Calculated properties

crystal, symmetry, system, functional, remark, result
H3PO4-mediated Ti–O bond scission in the TiO2 model cluster Ti(OH)3-OTi(OH)3 in water, -, "with 4 extra explicit water molecules and 1 M etchant, route where the new group first attaches to the metal", PBE0-D3(BJ)/SMD//B3LYP-D4, "this method missed its lab check; includes the metal's uptake of water; the metal may hold too few waters; forms with a further bridge, which can be much lower, were left out", "G_rel of the reactant complex (RC) at 25 °C, with the infinitely separated reactants set to zero -14.5 kJ/mol; Gibbs energy of activation Δ‡G for TS1 measured from the isolated reactants (formation of the Ti-O bond, 25 °C) -1.6 kJ/mol; ΔG(separated reactants → intermediate) at 25 °C, with the bond still intact and a new ligand other than water on the metal -25.7 kJ/mol; G(TS2) − G(separated reactants) for the Ti–O bond-breaking step at 25 °C 24.1 kJ/mol; product-complex free energy at 25 °C, referenced to the free reactants 0.9 kJ/mol"
SiFI(a) → SiI(a) + F(a) on the Si-terminated (110) face of Mo5Si3, -, -, optB88-vdW//rev-vdW-DF2, not checked against measurements, ΔrE for separately adsorbed species 0.35 eV
amorphous Ga-Zn mixed oxide with a molar Ga-to-Zn ratio of 1:1, -, "Zn atom (with a share of the trapped electrons; neighbours O at 1.90 and 2.01 Å; nearest metal Zn at 2.38 Å; 1.88 Å from the defect) at an O vacancy (charge 0; the missing O was bonded to 4 Zn; nearest metals Zn at 1.8 Å, Zn at 1.8 Å, Zn at 1.9 Å, Zn at 3.0 Å and Ga at 3.3 Å)", r²SCAN, a learned potential made the glass, excess s-electron population in the atomic sphere over that of the same atom in the absence of the defect 0.10
diffusion of the Si self-interstitial along the coincidence interface of tetragonal MoSi2(110) with bcc Ta(110), -, "3:7 interface supercell, azimuthal rotation 24.7°, misfit strain of 1.4% and -3.1% taken up by Ta", RPBE, the same calculation in r2SCAN missed its lab check; an idealized interface, "migration barrier in the easiest direction minus the bulk's, plus the segregation energy -2.37 eV"
gas-phase dissociative electron attachment e⁻ + SiI(NMe2)2 → SiI(NMe2)⁻ + NMe2, -, -, CCSD(T)//ωB97X-D3(BJ), not checked against measurements, thermochemical threshold at 0 K 1.35 eV
a-InGaZnO (In:Ga:Zn = 2:3:1), -, "O atom (bonded to 2 In and 1 Zn; 3.65 Å from the defect) at interstitial H (charge -1; as H on metal; nearest metals In at 1.9 Å, In at 2.0 Å, Ga at 2.7 Å, In at 3.1 Å and Zn at 3.2 Å)", r²SCAN, such values missed their lab check; a learned potential made the glass; usually not the lowest form at this charge; includes a lasting rearrangement of the glass, ¹⁷O QCC (C_Q) 3.20 MHz; EFG tensor asymmetry 0.39
O at a subsurface interstitial site of W(100), -, "1.2 O nm⁻², minimum-energy site for 2.15 Å ≤ depth ≤ 4.3 Å", RPBE on rescaled rev-vdW-DF2 geometries, the same calculation in rev-vdW-DF2 missed its lab check on pure metals, energy change on absorbing O from H2O(g) and releasing H2(g) (negative if energetically favourable) 3.30 eV; relative energy (on-surface oxygen taken as zero) 4.82 eV
rhombohedral Bi2Se3, -, Au substituting for Bi, DD-RSH-CAM, this charge state isn't settled, nearest-neighbor Au-Se distance (charge state +2) 2.51 Å; gold displacement from the lattice site in the +2 charge state 0.37 Å; nearest-neighbor Au-Se distance (charge state -2) 2.54 Å; gold displacement from the lattice site in the -2 charge state 1.23 Å
amorphous In-Ga-Zn oxide (In:Ga:Zn = 1:3:6), -, "Zn atom (bonded to 4 O; 3.47 Å from the defect) (the lower in shift of 2 such) at an O vacancy holding one H (charge -1; as H on metal; the missing O was bonded to 1 Ga and 3 Zn; nearest metals Zn at 1.5 Å, Ga at 1.7 Å, Zn at 2.0 Å, Zn at 2.3 Å and Ga at 3.5 Å)", r²SCAN, "not checked against measurements; a learned potential made the glass; metals trap two of the electrons, and in HSE06 such forms are almost never as stable as charge +1; without the cell's charged background, about 0.2 eV higher per unit of positive charge; with the core hole its sign may differ", "initial-state Zn 1s core-level binding energy shift relative to the Zn average in the defect-free film -0.15 eV; initial-state contribution to the Zn 1s binding energy shift, referenced to the same atom with no defect present -0.10 eV"
Ru2Al3, I4/mmm, "Zn migration by the vacancy mechanism, on Al's site, paired with a vacancy of Al", r²SCAN, this method missed its lab check; an upper bound, extrinsic diffusion activation energy (fixed vacancy concentration) 0.91 eV
alpha-quartz GeO2, P3121, "Hf on Ge's site next to Si on Ge's site, charge +1, spin 1/2, about C1 symmetry, nucleus: Ge with 4 O at 1.73 to 1.74 Å, 4.4 Å from the atom with the most spin", r2SCAN on HSE06 geometries, "HSE06, which gave the structure, may spread the hole too far; the isotropic part lacks core polarization", isotropic ⁷³Ge hyperfine constant 2.44 MHz; ⁷³Ge axial hyperfine parameter b (defined by A∥ = a + 2b) -0.03 MHz
amorphous HfO2 with 6.7 OH groups/nm², -, "N atom (in C9H17N2Zr; bonded to 2 C and Zr) of the adsorbed product of the step O-H* + ZrCp(NMe2)3 → O-Zr(C5H5)(NMe2)2* + HNMe2, adsorbate coverage of 0.84 per nm²", r2SCAN on r2SCAN+rVV10 geometries, "one small patch, and a learned potential made the glass; the product may have lower forms", ground-state Bader charge of N -1.27 e; atoms-in-molecules (AIM) charge on N with the core vacancy present and its charge counted -1.20 e; Bader electron gain ΔN of the adsorbate in response to core ionization (overestimates the transferred charge) 0.18
hydroxylated anatase TiO2(001) surface (4.7 terminal OH/nm²), -, "C atom (in C3H9O3Ti; bonded to 3 H and O; one of 3 alike) of the adsorbed product of the step O-H* + Ti(OMe)4 → O-Ti(OMe)3* + MeOH, adsorbate coverage of 0.78 per nm²", PBEsol ΔSCF on r2SCAN+rVV10 geometries, not checked against measurements; the real surface's full reconstruction is left out; the product may have lower forms, core-level C 1s binding-energy shift (relative to C bonded to 3 H and O in gaseous Ti(OMe)4) -0.28 eV
aqueous H2O2 with NH3 oxidizing the Ge-Ge bond of the germanium model cluster Ge(OH)3-GeH3, -, "3 additional explicit water molecules, 1 M preassociated etchant, stepwise oxidation", B3LYP-D4/C-PCM, this method missed its lab check; ωB97M-V's barriers for Ge and SiGe are far above those from measured etch rates, Gibbs energy change at 25 °C on going from the structure at the foot of the ωB97M-V barrier to the one at its top 82.4 kJ/mol
gallium arsenide (GaAs), F-43m, "Zn_i at the As core of the perfect 60° dislocation, Burgers vector 1/2⟨110⟩, line along ⟨110⟩, glide plane (111), core structure: glide set, with a 5/7 ring and a single period, one defect per 16.0 Å of line", r²SCAN, -, "nearest-neighbor distance of Zn at the dislocation core, charge state 0 2.45 Å; net atomic charge of Zn at the dislocation core from Löwdin population analysis, charge state 0 1.20 e; lowest-energy site to core center distance (q = 0) 3.8 Å; percentage excess in Voronoi volume, in the pristine core, at its preferred site in charge state 0 8.7 %"
"hydroxylated α-Al2O3(0001), with 15.3 bridging OH per nm²", -, "O atom (in a molecule with no bond to the surface; bonded to C and Si; accepting 2 H bonds from O) of intact adsorbed SiMe3(OEt), coverage 0.73 per nm²", PBEsol ΔSCF on r2SCAN+rVV10 geometries, not checked against measurements, core-level O 1s binding-energy shift (relative to O bonded to C and Si in gaseous SiMe3(OEt)) -0.54 eV
a-InGaZnO (In:Ga:Zn = 3:1:2), -, "O atom (bonded to 1 In, 1 Ga and 1 Zn; to 2 In, 1 Ga and 1 Zn without the defect; 3.61 Å from the defect) at an O vacancy (charge +2; the missing O was bonded to 2 In and 1 Zn; nearest metals Zn at 2.2 Å, In at 2.3 Å, In at 2.4 Å, Zn at 2.7 Å and In at 3.0 Å)", HSE06 on r2SCAN geometries, such values missed their lab check; a learned potential made the glass; includes a lasting rearrangement of the glass, ¹⁷O QCC (C_Q) 5.73 MHz
H-decorated O vacancy near the interface of amorphous ZrO2 on amorphous Al2O3, -, 0.9 Å into the a-Al2O3 from interface 1, HSE06, one site in one model; includes a wider rearrangement of the stack; a lower structure may be missing; the passivant doesn't stay bonded at the defect; a nearby site is lower; a lower state of another sort isn't counted; its depth differs with its charge; not checked against measurements, "binding energy of H relative to a free H atom (positive if bound), Fermi level at the VBM of amorphous ZrO2 4.98 eV; binding energy of H relative to a free H atom (positive if bound), Fermi level at midgap of amorphous ZrO2 2.45 eV"
a-InGaZnO (In:Ga:Zn = 1:1:4), -, "O atom (of a hydroxyl; neighbours Zn at 2.04 Å (which has 4 O), Zn at 2.16 Å (6 O), Zn at 2.19 Å (4 O); H at 0.964 Å; 0.96 Å from the defect) at interstitial H (charge -1; as a hydroxyl; nearest metals Zn at 2.5 Å, Zn at 2.7 Å, Zn at 2.8 Å, Zn at 2.8 Å and Ga at 3.0 Å)", r²SCAN, "not checked against measurements; a learned potential made the glass; metals trap two of the electrons, and in HSE06 such forms are almost never as stable as charge +1; without the cell's charged background, about 0.2 eV higher per unit of positive charge; with the core hole its sign may differ", "initial-state O 1s core-level binding energy shift relative to the O average in the defect-free film 0.19 eV; initial-state contribution to the O 1s binding energy shift, referenced to the same atom with no defect present -0.03 eV"
lone Zn adatom on stepped Ag(111) at the B step (triangular microfacet), -, -, transition-state theory on RPBE with r2SCAN+rVV10's prefactor, "the same calculation in r2SCAN+rVV10 missed its lab check on barriers; the prefactor is assumed, and may be tenfold off", single-path rate of adatom descent at the step via atomic exchange at 25 °C 2.5e+10 s⁻¹; single-path rate of adatom descent at the step via atomic exchange at 100 °C 5.8e+10 s⁻¹
N-terminated rock-salt TaN(111)/fcc Al(111) interface, -, "written bottom/top, 13:16 surface unit cells matched, mismatch strain up to 0.4%, each crystal twisted by 14° from the previous one (close-packed rows)", r²SCAN, this method missed its lab check; an idealized interface; a layer is distorted or partly rebuilt; counted to the lower form of the bare face, work of adhesion Wad of the TaN (lower)/Al (upper) interface 1.56 J/m²
wurtzite GaN, P63mc, "Zn on Ga's site next to a vacancy of Ga, net spin 2 μB at charge -2 and 1 μB at charge -3, in a metastable form at charge -3", HISS, the pair isn't bound at some charges; such values missed their lab check, "photon energy of vertical emission on electron capture at charge -2, if radiative 0.65 eV; E_abs for electron photoemission to the conduction band from q = -3 (vertical) 2.09 eV; vertical emission energy for radiative hole capture at charge state -3 1.97 eV; vertical photoionisation energy for hole release from charge state -2 3.41 eV"
polar orthorhombic (Pca21) Hf0.5Zr0.5O2 with Ba on 6.25% of the cation sites and compensating vacancies on 3.12% of the O sites, -, "clamped to the polar phase's (001) plane at 0% biaxial strain, in its own lowest orientation, one quasi-random Hf15Zr15Ba2O62 cell", HSE06 on r2SCAN+rVV10 geometries, not checked against measurements, "ΔE_HOMO relative to the polar Pca2_1 film, aligned at the anions 0.00 eV; lowest unoccupied level relative to that of the polar Pca21 film, aligned at the anions 0.00 eV"
substitutional aluminum on an tantalum site in a-Ta4N, -, unweighted average over sites, r²SCAN, not checked against measurements; a learned potential made the glass; sites were chosen for an easy hop of the host's atom, E_bind to an adjacent Ta vacancy (> 0 for attraction) 0.05 eV